{"formula": "TaMoFe", "sg": "P4/nmm", "xc": "r²SCAN", "plasma frequency [eV]": 4.09, "rms Fermi velocity [×10⁵ m/s]": 4.17, "resistivity times mean free path [×10⁻¹⁶ Ω m²]": 14.6, "lowest plasma frequency [eV]": 2.20, "highest plasma frequency [eV]": 4.76, "resistivity times mean free path along best axis [×10⁻¹⁶ Ω m²]": 11.3}
{"formula": "Ti2Ni2Pt2ZnAl", "sg": "P-4m2", "xc": "r²SCAN", "plasma frequency [eV]": 4.04, "rms Fermi velocity [×10⁵ m/s]": 3.53, "resistivity times mean free path [×10⁻¹⁶ Ω m²]": 10.8, "lowest plasma frequency [eV]": 4.04, "highest plasma frequency [eV]": 4.05, "resistivity times mean free path along best axis [×10⁻¹⁶ Ω m²]": 10.7}
{"formula": "C15 LaRh2", "sg": "Fd-3m", "xc": "r²SCAN", "plasma frequency [eV]": 3.69, "rms Fermi velocity [×10⁵ m/s]": 4.83, "resistivity times mean free path [×10⁻¹⁶ Ω m²]": 17.9}
{"formula": "Ca3Bi5", "sg": "I-4m2", "xc": "r²SCAN+rVV10", "plasma frequency [eV]": 3.22, "rms Fermi velocity [×10⁵ m/s]": 5.29, "resistivity times mean free path [×10⁻¹⁶ Ω m²]": 28.6, "lowest plasma frequency [eV]": 2.22, "highest plasma frequency [eV]": 3.62, "resistivity times mean free path along best axis [×10⁻¹⁶ Ω m²]": 23.5}
{"formula": "Sn2Sb", "sg": "I4/mmm", "xc": "r²SCAN+rVV10", "plasma frequency [eV]": 8.12, "rms Fermi velocity [×10⁵ m/s]": 12.3, "resistivity times mean free path [×10⁻¹⁶ Ω m²]": 9.67, "lowest plasma frequency [eV]": 6.58, "highest plasma frequency [eV]": 8.79, "resistivity times mean free path along best axis [×10⁻¹⁶ Ω m²]": 8.51}
{"formula": "Ca4InO5", "sg": "I4/m", "xc": "r²SCAN", "plasma frequency [eV]": 2.22, "rms Fermi velocity [×10⁵ m/s]": 5.53, "resistivity times mean free path [×10⁻¹⁶ Ω m²]": 55.5, "lowest plasma frequency [eV]": 0.62, "highest plasma frequency [eV]": 3.75, "resistivity times mean free path along best axis [×10⁻¹⁶ Ω m²]": 19.4}
{"formula": "CoNi4Rh2Ir", "sg": "P2/m", "xc": "r²SCAN", "plasma frequency [eV]": 5.90, "rms Fermi velocity [×10⁵ m/s]": 4.12, "resistivity times mean free path [×10⁻¹⁶ Ω m²]": 6.70, "lowest plasma frequency [eV]": 4.59, "highest plasma frequency [eV]": 7.00, "resistivity times mean free path along best axis [×10⁻¹⁶ Ω m²]": 4.91}
{"formula": "CsCl-type LuCd", "xc": "r²SCAN", "plasma frequency [eV]": 5.18, "rms Fermi velocity [×10⁵ m/s]": 6.40, "resistivity times mean free path [×10⁻¹⁶ Ω m²]": 12.0}
{"formula": "Sc2RhGa", "sg": "Fm-3m", "xc": "r²SCAN", "plasma frequency [eV]": 5.34, "rms Fermi velocity [×10⁵ m/s]": 6.25, "resistivity times mean free path [×10⁻¹⁶ Ω m²]": 11.0}
{"formula": "BaRhIn3", "sg": "Cmmm", "xc": "r²SCAN", "plasma frequency [eV]": 3.35, "rms Fermi velocity [×10⁵ m/s]": 5.07, "resistivity times mean free path [×10⁻¹⁶ Ω m²]": 23.8, "lowest plasma frequency [eV]": 3.02, "highest plasma frequency [eV]": 3.86, "resistivity times mean free path along best axis [×10⁻¹⁶ Ω m²]": 18.5}
{"formula": "Nb3Rh2Au", "sg": "P4/mmm", "xc": "r²SCAN", "plasma frequency [eV]": 5.72, "rms Fermi velocity [×10⁵ m/s]": 4.88, "resistivity times mean free path [×10⁻¹⁶ Ω m²]": 7.85, "lowest plasma frequency [eV]": 5.19, "highest plasma frequency [eV]": 5.96, "resistivity times mean free path along best axis [×10⁻¹⁶ Ω m²]": 7.01}
{"formula": "Sr3In9Ga2", "sg": "Immm", "xc": "r²SCAN", "plasma frequency [eV]": 4.02, "rms Fermi velocity [×10⁵ m/s]": 7.32, "resistivity times mean free path [×10⁻¹⁶ Ω m²]": 23.8, "lowest plasma frequency [eV]": 3.47, "highest plasma frequency [eV]": 4.34, "resistivity times mean free path along best axis [×10⁻¹⁶ Ω m²]": 21.4}
{"formula": "RhPdGa", "sg": "I4mm", "xc": "r²SCAN", "plasma frequency [eV]": 5.90, "rms Fermi velocity [×10⁵ m/s]": 6.11, "resistivity times mean free path [×10⁻¹⁶ Ω m²]": 8.88, "lowest plasma frequency [eV]": 5.55, "highest plasma frequency [eV]": 6.06, "resistivity times mean free path along best axis [×10⁻¹⁶ Ω m²]": 8.35}
{"formula": "Cu3Ag", "sg": "P4/nmm", "xc": "r²SCAN", "plasma frequency [eV]": 8.65, "rms Fermi velocity [×10⁵ m/s]": 11.4, "resistivity times mean free path [×10⁻¹⁶ Ω m²]": 7.62, "lowest plasma frequency [eV]": 8.40, "highest plasma frequency [eV]": 8.77, "resistivity times mean free path along best axis [×10⁻¹⁶ Ω m²]": 7.23}
{"formula": "Y4PtCu3", "sg": "Pmm2", "xc": "r²SCAN", "plasma frequency [eV]": 3.71, "rms Fermi velocity [×10⁵ m/s]": 4.07, "resistivity times mean free path [×10⁻¹⁶ Ω m²]": 15.5, "lowest plasma frequency [eV]": 2.68, "highest plasma frequency [eV]": 4.19, "resistivity times mean free path along best axis [×10⁻¹⁶ Ω m²]": 12.0}
{"formula": "PrNi2", "sg": "Fd-3m", "xc": "r²SCAN", "plasma frequency [eV]": 3.37, "rms Fermi velocity [×10⁵ m/s]": 4.15, "resistivity times mean free path [×10⁻¹⁶ Ω m²]": 18.7}
{"formula": "Th7Os3", "sg": "P6_3mc", "xc": "r²SCAN", "plasma frequency [eV]": 1.93, "rms Fermi velocity [×10⁵ m/s]": 2.02, "resistivity times mean free path [×10⁻¹⁶ Ω m²]": 28.8, "lowest plasma frequency [eV]": 1.84, "highest plasma frequency [eV]": 1.98, "resistivity times mean free path along best axis [×10⁻¹⁶ Ω m²]": 27.6}
{"formula": "Y3RhIn3Sn2", "sg": "P-62m", "xc": "r²SCAN", "plasma frequency [eV]": 2.85, "rms Fermi velocity [×10⁵ m/s]": 5.28, "resistivity times mean free path [×10⁻¹⁶ Ω m²]": 32.7, "lowest plasma frequency [eV]": 2.83, "highest plasma frequency [eV]": 2.89, "resistivity times mean free path along best axis [×10⁻¹⁶ Ω m²]": 28.6}
{"formula": "Ba2Pt3Zn5", "sg": "Ibam", "xc": "r²SCAN", "plasma frequency [eV]": 3.24, "rms Fermi velocity [×10⁵ m/s]": 4.66, "resistivity times mean free path [×10⁻¹⁶ Ω m²]": 23.8, "lowest plasma frequency [eV]": 2.88, "highest plasma frequency [eV]": 3.48, "resistivity times mean free path along best axis [×10⁻¹⁶ Ω m²]": 20.4}
{"formula": "CoIn2", "sg": "P4/mmm", "xc": "r²SCAN", "plasma frequency [eV]": 3.85, "rms Fermi velocity [×10⁵ m/s]": 3.54, "resistivity times mean free path [×10⁻¹⁶ Ω m²]": 13.3, "lowest plasma frequency [eV]": 3.63, "highest plasma frequency [eV]": 3.95, "resistivity times mean free path along best axis [×10⁻¹⁶ Ω m²]": 12.4}
{"formula": "NbMoSi", "sg": "P-62m", "xc": "r²SCAN", "plasma frequency [eV]": 2.29, "rms Fermi velocity [×10⁵ m/s]": 2.97, "resistivity times mean free path [×10⁻¹⁶ Ω m²]": 29.7, "lowest plasma frequency [eV]": 1.84, "highest plasma frequency [eV]": 3.01, "resistivity times mean free path along best axis [×10⁻¹⁶ Ω m²]": 18.3}
{"formula": "YRh5", "sg": "P6/mmm", "xc": "r²SCAN", "plasma frequency [eV]": 5.26, "rms Fermi velocity [×10⁵ m/s]": 3.86, "resistivity times mean free path [×10⁻¹⁶ Ω m²]": 7.51, "lowest plasma frequency [eV]": 4.93, "highest plasma frequency [eV]": 5.88, "resistivity times mean free path along best axis [×10⁻¹⁶ Ω m²]": 5.92}
{"formula": "TiTaMnRu", "sg": "P4mm", "xc": "r²SCAN", "plasma frequency [eV]": 3.66, "rms Fermi velocity [×10⁵ m/s]": 5.72, "resistivity times mean free path [×10⁻¹⁶ Ω m²]": 23.3, "lowest plasma frequency [eV]": 3.28, "highest plasma frequency [eV]": 3.83, "resistivity times mean free path along best axis [×10⁻¹⁶ Ω m²]": 21.7}
{"formula": "NbV2Mo6", "sg": "P-1", "xc": "r²SCAN", "plasma frequency [eV]": 6.69, "rms Fermi velocity [×10⁵ m/s]": 7.00, "resistivity times mean free path [×10⁻¹⁶ Ω m²]": 8.18, "lowest plasma frequency [eV]": 6.15, "highest plasma frequency [eV]": 7.31, "resistivity times mean free path along best axis [×10⁻¹⁶ Ω m²]": 6.95}
{"formula": "V2Mn3CoGa2", "sg": "R3m", "xc": "r²SCAN", "plasma frequency [eV]": 3.10, "rms Fermi velocity [×10⁵ m/s]": 3.43, "resistivity times mean free path [×10⁻¹⁶ Ω m²]": 19.8, "lowest plasma frequency [eV]": 2.91, "highest plasma frequency [eV]": 3.19, "resistivity times mean free path along best axis [×10⁻¹⁶ Ω m²]": 17.9}
{"formula": "PtCu2Zn5", "sg": "I4/mmm", "xc": "r²SCAN", "plasma frequency [eV]": 7.59, "rms Fermi velocity [×10⁵ m/s]": 11.0, "resistivity times mean free path [×10⁻¹⁶ Ω m²]": 9.74, "lowest plasma frequency [eV]": 6.93, "highest plasma frequency [eV]": 7.90, "resistivity times mean free path along best axis [×10⁻¹⁶ Ω m²]": 9.18}
{"formula": "YNi4Rh", "sg": "Cmmm", "xc": "r²SCAN", "plasma frequency [eV]": 4.01, "rms Fermi velocity [×10⁵ m/s]": 3.16, "resistivity times mean free path [×10⁻¹⁶ Ω m²]": 11.1, "lowest plasma frequency [eV]": 3.73, "highest plasma frequency [eV]": 4.30, "resistivity times mean free path along best axis [×10⁻¹⁶ Ω m²]": 9.51}
{"formula": "Ag6AuIn", "sg": "P4/mmm", "xc": "r²SCAN", "plasma frequency [eV]": 7.59, "rms Fermi velocity [×10⁵ m/s]": 12.2, "resistivity times mean free path [×10⁻¹⁶ Ω m²]": 10.7, "lowest plasma frequency [eV]": 7.45, "highest plasma frequency [eV]": 7.65, "resistivity times mean free path along best axis [×10⁻¹⁶ Ω m²]": 10.5}
{"formula": "MgHfGa", "sg": "P6_3/mmc", "xc": "r²SCAN", "plasma frequency [eV]": 3.73, "rms Fermi velocity [×10⁵ m/s]": 5.76, "resistivity times mean free path [×10⁻¹⁶ Ω m²]": 21.7, "lowest plasma frequency [eV]": 2.47, "highest plasma frequency [eV]": 5.44, "resistivity times mean free path along best axis [×10⁻¹⁶ Ω m²]": 11.1}
{"formula": "Sc5HfZn6", "sg": "Cmmm", "xc": "r²SCAN", "plasma frequency [eV]": 3.79, "rms Fermi velocity [×10⁵ m/s]": 3.88, "resistivity times mean free path [×10⁻¹⁶ Ω m²]": 14.5, "lowest plasma frequency [eV]": 3.64, "highest plasma frequency [eV]": 3.99, "resistivity times mean free path along best axis [×10⁻¹⁶ Ω m²]": 12.9}
{"formula": "YTiCo2", "sg": "P4/mmm", "xc": "r²SCAN", "plasma frequency [eV]": 3.33, "rms Fermi velocity [×10⁵ m/s]": 3.88, "resistivity times mean free path [×10⁻¹⁶ Ω m²]": 18.0, "lowest plasma frequency [eV]": 2.82, "highest plasma frequency [eV]": 3.56, "resistivity times mean free path along best axis [×10⁻¹⁶ Ω m²]": 15.7}
{"formula": "Sc4SbAsSe2", "sg": "P2/m", "xc": "r²SCAN", "plasma frequency [eV]": 4.01, "rms Fermi velocity [×10⁵ m/s]": 5.37, "resistivity times mean free path [×10⁻¹⁶ Ω m²]": 17.3, "lowest plasma frequency [eV]": 3.67, "highest plasma frequency [eV]": 4.25, "resistivity times mean free path along best axis [×10⁻¹⁶ Ω m²]": 15.7}